- (0001) surface of wurtzite CoO bearing 5.7 bridging OH groups per square nanometre, representing cobalt native oxide, reaction SiMe3(NMe2) → SiMe3* + NMe2* (SiMe3(NMe2) = (dimethylamino)trimethylsilane), 1.40 nm² cell: r2SCAN+rVV10 length of the new Si-O bond in the product 1.67 Å, length of the new N-Co bond in the product 1.99 Å
- I in place of one Si atom 4.6 Å below the Si-terminated NiSi2(111) surface: BEEF-vdW on rescaled rev-vdW-DF2 geometries (remark: the same calculation in rev-vdW-DF2 missed its lab check on pure metals) substitution energy (I taken from gaseous HI minus ½ H2, Si returned to solid Si) 4.04 eV
- amorphous In-Ga-Zn oxide (In:Ga:Zn = 4:1:1), O atom (bonded to 3 In and 1 Zn; 3.77 Å from the defect) at interstitial H (charge -1; as a hydroxyl; nearest metals In at 2.3 Å, Zn at 2.4 Å, In at 2.5 Å, Zn at 2.5 Å and In at 2.7 Å): DFT-r2SCAN (remark: such values missed their lab check; a learned potential made the glass; it may ionize in a larger cell; metals trap two of the electrons, and in HSE06 such forms are almost never as stable as charge +1) quadrupole coupling C_Q of ¹⁷O 1.59 MHz, field-gradient asymmetry η 0.85
- free-standing InSe monolayer with Si at the In site: rev-vdW-DF2 (remark: depends on the cell's size; not checked against measurements) formation energy when neutral (from diamond-structure Si and solid In) 1.23 eV
- zinc-blende GaP (F-43m), Sn on P's site, in the growth that favours it most, with chemical potentials relative to the elements of 0 eV for Sn and -1.05 eV for P: r2SCAN with HSE06 band edges (remark: not converged with the cell's size; not checked against measurements) formation energy with Fermi level at valence band top (charge +2) 1.36 eV
- adsorbed SiF2 on Si-terminated TaSi2(10-12): detailed balance with unit sticking on RPBE//rev-vdW-DF2 (remark: the same calculation in rev-vdW-DF2 missed its lab check on binding energies) log10 of the desorption rate constant in s⁻¹ (200 °C) 3.4, log10 of the desorption rate constant in s⁻¹ (300 °C) 5.6, log10 of the desorption rate constant in s⁻¹ (400 °C) 7.2
- α-cristobalite SiO2(101) surface with 4.9 single silanol groups per nm², C atom (in C6H20HfLaN3O2; bonded to 3 H and N; one of 5 alike) of the adsorbed product of the step La-O-H* + Hf(NMe2)4 → La-O-Hf(NMe2)3* + HNMe2 (earlier: LaCp3 binds at O-H and loses Cp as CpH, then H2O replaces the grafted group's Cp with OH, releasing CpH (twice)), coverage 0.61 per nm²: r2SCAN+rVV10 (remark: the product may have lower forms) shortest bond length C-H 1.09 Å, longest bond length C-H 1.10 Å, bond length C-N 1.45 Å, height above the adsorbate-free surface's top heavy atom 2.9 Å
- gas-phase abstraction Ru(dmpd)2 + CH3 → Ru(CH3C(CH2)CHC(CH2)CH2)(dmpd) + CH4, dmpd: 2,4-dimethylpentadienyl: PW6B95-D3(BJ)//ωB97X-D3(BJ) (remark: the same calculation in ωB97M-V missed its lab check on transition metals' reaction enthalpies) reaction enthalpy at 298 K -33.0 kJ/mol
- polar orthorhombic (Pca21) ZrO2 with Sb on 12.5% of the cation sites and compensating vacancies on 3.12% of the O sites, stress-free, one quasi-random Zr28Sb4O62 cell, uniform polarization reversal with the polar and spacer layers swapping roles: r2SCAN+rVV10 volume per cation site (at the transition state) 34.74 Å³, calculated band gap (at the transition state) 2.46 eV
- (2×2) oxygen-covered Ru(0001) surface (¼ ML in threefold hcp sites), reaction RuO4 → RuO3* + O*, 1.01 nm² cell: r2SCAN+rVV10 (remark: this method missed its lab check on barriers; a lower, reacted state exists) activation barrier (from the adsorbed state) 0.27 eV
- gaseous MoBr(CO)4⁺, singlet, cation of: bromotetracarbonylmolybdenum: ωB97X-D3(BJ) (remark: a ground state's spin is unsure) zero-point energy 0.945 eV
- zinc monoxide, silicon on the zinc site, charge +2, C3v symmetry, local vibrational mode: the 3rd highest of 3, mostly of atoms other than the defect's Si: RPBE at r2SCAN's lattice (remark: its lab check passed, but had no case like this) harmonic wavenumber 762 cm-1
- chlorine-passivated germanium (110) surface, reaction GeH4(g) + Cl* → H* + GeH3Cl(g) (exchange with a surface group; the two bonds swap partners) at a surface Ge atom, 1.36 nm² cell: ωB97M-V//r2SCAN+rVV10 with a CCSD(T) cluster correction (remark: not checked against measurements; includes the strain of a crowded layer) activation barrier (from the adsorbed state) 2.13 eV, transition-state energy (relative to the separated reactants) 1.91 eV, reverse barrier (from the adsorbed products) 1.22 eV
- alpha-Al2O3 (R-3c), C on Al's site next to Zn on Al's site, charge 0, C1 symmetry: DFT-r2SCAN mean distance from C to 3 O neighbours (for the defect's C) 1.295 Å, net spin moment 0 μB
- amine-functionalized monoclinic HfO2(001) bearing 3.8 bridging NH2 and 3.8 bridging OH groups per square nanometer, reaction BuSH → SBu* + H* (by S-H scission; BuSH = butanethiol), 1.06 nm² cell: HSE06-D3(BJ)//r2SCAN+rVV10 (remark: r2SCAN+rVV10 missed its lab check on barriers; the slab has a lower form) activation barrier (from the adsorbed state) 0.25 eV, transition-state energy (relative to the separated reactants) -0.70 eV
- gas-phase dissociation Ta(allyl)Cl4 → TaCl4 + allyl: B2GP-PLYP-D3(BJ)//ωB97X-D3(BJ) (remark: not checked against measurements) bond dissociation energy at 0 K 2.08 eV